Calculated properties

| Crystal | Symmetry | Case | Functional | Remark | Vacuum work function [eV] |
|---|---|---|---|---|---|
| (10-10)-oriented Yb<sub>3</sub>AuIn<sub>3</sub>Ge<sub>2</sub> surface | P-62m, hexagonal | 12.6 Å slab | PBEsol | - | 3.27 |
| Ba2Sr2Zn | I4/mmm | (110) surface, 8.7 Å film | HSE06 | - | 2.52 |
| (100)-oriented HfGeTe surface | P4/nmm, tetragonal | 7.7 Å slab | r2SCAN | - | 4.43 |
| (11-20)-oriented MoRu<sub>2</sub>Co surface | P-6m2, hexagonal | 4.0 Å slab | PBEsol | - | 4.26 |
| (100)-oriented Fe<sub>2</sub>Pt<sub>2</sub>Pd<sub>5</sub> surface | C2/m, monoclinic | 8.2 Å slab | r2SCAN | - | 4.65 |
| Co2Pt2Ni3 | R3m | (11-20) surface, 5.2 Å film | PBEsol | doubtful: the cell isn't fully relaxed | 4.84 |
| Rh5Cu | P4/mmm | (101) surface, 10.4 Å film | r2SCAN | - | 4.67 |
| CaScTaIr<sub>2</sub> | - | (100) thin film, thickness ~9 Å, Rh replacing the outermost Ir atoms | MS1 | - | 3.39 |
| (110)-oriented La<sub>8</sub>PtAu<sub>2</sub> surface | C2/m, monoclinic | 15.0 Å slab | BLYP | - | 1.53 |
| (10-10)-oriented CaMgPt<sub>2</sub>Al<sub>2</sub> surface | P-3m1, trigonal | 3.8 Å slab | r2SCAN | - | 4.42 |
| (100)-oriented CaAuCuGe<sub>2</sub> surface | I-4m2, tetragonal | 6.3 Å slab | r2SCAN | - | 4.10 |
| (11-20)-oriented Sc<sub>2</sub>BiS surface | R-3m, rhombohedral | 7.6 Å slab | r²SCAN+SOC | - | 3.76 |
| (110)-oriented YScAg<sub>4</sub> surface | P4/mmm, tetragonal | 10.1 Å slab | vdW-DF3-opt2 | - | 4.03 |
| TaPd<sub>3</sub> | - | (10-10) thin film, ~14 Å slab cut parallel to {10-10} of the hexagonal parent structure, with Ni occupying the outermost Pd sites | HSE06 | - | 4.82 |
| (010)-oriented CoNiSi<sub>2</sub> surface | Pmc2<sub>1</sub>, orthorhombic | 5.8 Å slab | PBEsol | - | 4.38 |
| (110)-oriented Mg<sub>3</sub>IrAu<sub>2</sub> surface | P4/mmm, tetragonal | 11.0 Å slab | optB86b-vdW | - | 4.39 |